Computed values

At the rev-vdW-DF2 level, SiH2F adsorbed on Ni/Si-terminated NiSi(010) (axes b < a < c) (remark: a bond is so stretched that an adsorbate may be little more than its pieces; some starts fell apart, so it may be short-lived) shows a q_Bader(ads) of -0.51 e, a ΔΦ upon adsorption (1 adsorbate per 1.16 nm²) of 0.12 eV and a highest harmonic vibrational frequency of the adsorbate of 1478 1/cm. According to HSE06-D3(BJ)//r²SCAN+rVV10 with a ωB97M-V cluster correction, the etch step (*Ge)2GeCl2 → the surface without it + GeCl2(g) (GeCl2 leaving; once the site has reacted with 1 HCl) on Cl-covered Si0.5Ge0.5(100) surface (2×1, 1 Cl on each dimer atom) (at the Ge that starts bonded to Cl at 2.17, Cl at 2.18, Ge at 2.45 and Ge at 2.46 Å, whose 2.45 Å bond breaks, whose 2.46 Å bond breaks, 1.22 nm² cell) (remark: not checked against measurements; includes the strain of a crowded layer; one random arrangement of the alloy) has a ΔE to the adsorbed products, before desorption of 1.50 eV. At the harmonic transition-state theory on rev-vdW-DF2 level, the decomposition of chemisorbed or physisorbed SiCl3CH3 to surface-bound SiCl2CH3 and Cl on Co/Si-terminated CoSi2(110) (remark: this method missed its lab check on barriers) shows a log10 of the rate constant of the forward reaction in s⁻¹ at 200 °C of 5.6, a log10 of the rate constant of the forward reaction in s⁻¹ at 300 °C of 6.7, a log10 of the rate constant of the forward reaction in s⁻¹ at 400 °C of 7.4, a log10 of the reverse reaction rate per site in s⁻¹ at unit coverages and 300 °C of 0.0 and a base-10 logarithm of the reactive sticking coefficient at 300 °C of -5.7. At the binary-encounter-Bethe (BEB) theory on G0W0 levels//ωB97X-D3(BJ) level, gaseous HfBr(NMe2)3 (name: bromotris(dimethylamido)hafnium) (remark: not checked against measurements) shows a total EI cross section (10 eV) of 0.750 Å², a total EI cross section (12 eV) of 2.70 Å², a total EI cross section (15 eV) of 6.60 Å², a total EI cross section (20 eV) of 14.5 Å², a total EI cross section (30 eV) of 25.4 Å² and a total EI cross section (50 eV) of 33.8 Å². At the r²SCAN with HSE06 band edges level, a Se-for-O substitution (Se(O)) in trigonal yttrium oxyfluoride (remark: a charge may not be stable; the carriers may be the host's own; the host's gap may be too narrow; the carriers probably lie mostly on the host's atoms) shows a (-2/-3) defect level above the top of the valence band of 6.40 eV, a (-2/-3) defect level below the bottom of the conduction band of 0.24 eV, a (-3/-4) defect level above the top of the valence band of 6.56 eV and a (-3/-4) defect level below the bottom of the conduction band of 0.08 eV. According to DD-PBE0 on HSE06 geometries, a vacancy–Zn defect pair (V(Al)–Zn(Al)) in alpha-alumina (R-3c, no. 167) (charge -1, spin 3/2, about C1 symmetry, nucleus: Zn with 6 O at 1.93 to 2.18 Å, part of the defect, 4.69 Å from the atom with the most spin) (remark: the ground state is unsure) has a ⁶⁷Zn quadrupolar coupling constant CQ of 18.1 MHz and a Voronoi atomic spin population ρ of 0.027 electrons. According to r²SCAN, vacancy-assisted Sn migration in zirconium carbide (ZrC) (Fm-3m, no. 225) (on Zr's site, paired with a vacancy of Zr, rich limits set by the pure elements or spontaneous vacancies, ignoring other compounds) (remark: this method missed its lab check; a lower path may be missing; diffusion in real samples may be far faster) has an activation energy of diffusion with equilibrium vacancies, Zr-rich of 10.53 eV and an activation energy of diffusion with equilibrium vacancies, C-rich of 9.39 eV. At the transition-state theory with Eckart tunneling on ωB97M-V//ωB97X-D3(BJ) level, the gas-phase ligand exchange TiCpCl3 + SiH3N(CH3)2 → Ti(N(CH3)2)CpCl2 + SiH3Cl (remark: not checked against measurements) shows a log10 of the reaction efficiency k/k_coll at 100 °C in the high-pressure limit of -16.2, a log10 of the reaction efficiency k/k_coll at 200 °C in the high-pressure limit of -14.4, a log10 of the reaction efficiency k/k_coll at 300 °C in the high-pressure limit of -13.3 and a log10 of the reaction efficiency k/k_coll at 400 °C in the high-pressure limit of -12.4.